First-principles data

We ran PBEsol on Ir2CuAl4 (space group R-3m) and found that its lowest optical phonon at the zone centre (negative if imaginary) is 70.82 cm⁻¹.
When YIr₂P₂ (yttrium iridium phosphide) (space group P4/nmm, #129) is calculated with PET-MAD-S 1.6 (machine-learned potential), the lowest optical phonon at the zone centre (negative if imaginary) is 63.34 cm⁻¹.
When intermetallic Nb₆Mo₅Rh (space group Immm, #71) is calculated with PET-OMat-S (machine-learned potential), the lowest optical phonon at the zone centre (negative if imaginary) is 125.8 cm⁻¹.
When InAlS2 (space group C2/m) is calculated with SevenNet-0 (machine-learned potential), the lowest optical phonon at the zone centre (negative if imaginary) is 40.14 cm⁻¹.
When intermetallic Rh₂Zn (space group I4/mmm, #139) is calculated with PET-OMAD-S (machine-learned potential), the lowest optical phonon at the zone centre (negative if imaginary) is 149.2 cm⁻¹.
When intermetallic MgAg₂Cu (space group Fm3̄m, #225) is calculated with EAM (force field), the lowest optical phonon at the zone centre (negative if imaginary) is 116.4 cm⁻¹.
When intermetallic BaRh₂In₅ (space group Immm, #71) is calculated with PBEsol, the lowest optical phonon at the zone centre (negative if imaginary) is 44.36 cm⁻¹.
When Zn₃CdS₃Te (space group Cm, #8) is calculated with PET-MAD-S 1.6+D3(BJ) (machine-learned potential), the lowest optical phonon at the zone centre (negative if imaginary) is 30.73 cm⁻¹.
We ran PBEsol on intermetallic Ru₄RhNi (space group P3m1, #156) and found that its lowest optical phonon at the zone centre (negative if imaginary) is 79.06 cm⁻¹.
When Ba₃Lu₂O₆ (barium lutetium oxide) (space group I4/mmm, #139) is calculated with MACE-MPA-0+D3(BJ) (machine-learned potential), the lowest optical phonon at the zone centre (negative if imaginary) is 50.06 cm⁻¹.
When W₂S₃Te (space group P2/m, #10) is calculated with rev-vdW-DF2, the lowest optical phonon at the zone centre (negative if imaginary) is 19.57 cm⁻¹.
When Ca2Pd3 (space group P4/mbm) is calculated with PBEsol, the lowest optical phonon at the zone centre (negative if imaginary) is 41.69 cm⁻¹.
We ran PET-MAD-S 1.6 (machine-learned potential) on intermetallic ZrRh₃Zn₂ (space group P3̄m1, #164) and found that its lowest optical phonon at the zone centre (negative if imaginary) is 71.85 cm⁻¹.
We ran PET-OMat-S (machine-learned potential) on Rh₂LaSbAs (space group P4/nmm, #129) and found that its lowest optical phonon at the zone centre (negative if imaginary) is 61.28 cm⁻¹.
When Ba2Ag (space group P-3m1) is calculated with SevenNet-l3i5 (machine-learned potential), the lowest optical phonon at the zone centre (negative if imaginary) is 72.06 cm⁻¹.
When intermetallic Ta₄Nb₅ (space group P3̄m1, #164) is calculated with PBEsol, the lowest optical phonon at the zone centre (negative if imaginary) is 63.69 cm⁻¹.
We ran MACE-MPA-0 (machine-learned potential) on Rb₄NiO₄ (rubidium nickel oxide) (space group C2/m, #12) and found that its lowest optical phonon at the zone centre (negative if imaginary) is 61.44 cm⁻¹.
We ran SevenNet-l3i5+D3(BJ) (machine-learned potential) on CaLaAgTe₃ (calcium lanthanum silver telluride) (space group P2₁/m, #11) and found that its lowest optical phonon at the zone centre (negative if imaginary) is 31.22 cm⁻¹.
We ran PBEsol on K₂RbH₂F (space group I4/mmm, #139) and found that its lowest optical phonon at the zone centre (negative if imaginary) is 62.03 cm⁻¹, its mean electronic relative permittivity is 2.596, its long-wavelength refractive index (mean over directions) is 1.611 and its birefringence (extraordinary less ordinary index) is 0.003.
We ran PET-OMat-S (machine-learned potential) on Pd4AuZn5 (space group P4/mmm) and found that its lowest optical phonon at the zone centre (negative if imaginary) is 40.55 cm⁻¹.
When Fe8Pt (space group I4/mmm) is calculated with MEAM (force field), the lowest optical phonon at the zone centre (negative if imaginary) is 132.0 cm⁻¹.
We ran PBEsol on AgAuAl₂O₄ (silver gold aluminum oxide) (space group P6̄m2, #187) and found that its lowest optical phonon at the zone centre (negative if imaginary) is 59.89 cm⁻¹, its mean electronic relative permittivity is 7.370 and its long-wavelength refractive index (mean over directions) is 2.715.
When NiTeS₂ (space group R3̄m, #166) is calculated with PBEsol, the lowest optical phonon at the zone centre (negative if imaginary) is 54.62 cm⁻¹.
We ran PET-OMat-S (machine-learned potential) on intermetallic V₃Ru₄Zn (space group R3̄m, #166) and found that its lowest optical phonon at the zone centre (negative if imaginary) is 127.0 cm⁻¹.
We ran SevenNet-0 (machine-learned potential) on Mg₂AgGaS₄ (magnesium silver gallium sulfide) (space group I4̄2m, #121) and found that its lowest optical phonon at the zone centre (negative if imaginary) is 65.82 cm⁻¹.
We ran PBEsol on intermetallic IrCu (space group C2/m, #12) and found that its lowest optical phonon at the zone centre (negative if imaginary) is 84.66 cm⁻¹.
When Y6Al2C (space group Fm-3m) is calculated with PBEsol, the lowest optical phonon at the zone centre (negative if imaginary) is 45.83 cm⁻¹.
We ran rVV10 on Cu2Bi2O2SSe (space group P4mm) and found that its lowest optical phonon at the zone centre (negative if imaginary) is 40.83 cm⁻¹.
We ran EAM (force field) on intermetallic Ti₃CuAl₂ (space group P2/m, #10) and found that its lowest optical phonon at the zone centre (negative if imaginary) is 73.81 cm⁻¹.
When intermetallic ScZrRuCo (space group F4̄3m, #216) is calculated with PET-OMat-S (machine-learned potential), the lowest optical phonon at the zone centre (negative if imaginary) is 171.2 cm⁻¹.
We ran PET-OMat-S (machine-learned potential) on intermetallic BaNiSn (space group P2₁3, #198) and found that its lowest optical phonon at the zone centre (negative if imaginary) is 40.72 cm⁻¹.
When Sc₄TiAs₅ (scandium titanium arsenide) (space group I4/m, #87) is calculated with PET-OMat-S (machine-learned potential), the lowest optical phonon at the zone centre (negative if imaginary) is 105.8 cm⁻¹.